DFT results

interstitial O near the interface of amorphous HfO2 on amorphous In2O3, 1.7 Å into the amorphous HfO2 from interface 2, bonded to 2 In + 1 O at charge +2, bonded to 2 Hf + 1 In at charge -2 / HISS (remark: one site in one model; a metastable level in HSE06; not converged with the cell's size; its depth differs with its charge; the same calculation in HSE06 missed its lab check) / (+2/+1) charge transition level above the a-In<sub>2</sub>O<sub>3</sub> VBM: 2.06 eV / (+1/0) charge transition level above the a-In<sub>2</sub>O<sub>3</sub> VBM: 2.14 eV